Formula & Symmetry & Case & Functional & Result \\
\hline
Ti2InC & P63/mmc & (10-11) surface & DFT-r2SCAN & surface energy 2.03 J/m2 \\
tetragonal CdTl₂Br₂Cl₂ & I4/mmm, no. 139 & - & r2SCAN+rVV10 & density 5.78 g/cm³; energy above competing phases 32 meV/atom; cohesive energy 2.79 eV/atom \\
rhombohedral Ag₂ZnC₂O₆ & R3̄, no. 148 & - & r2SCAN+rVV10 & formation energy -1.18 eV/atom \\
trigonal Al₂Ca₂Te₂S₃ & P3̄m1, no. 164 & - & DFT-r2SCAN & volume 27.7 Å³/atom \\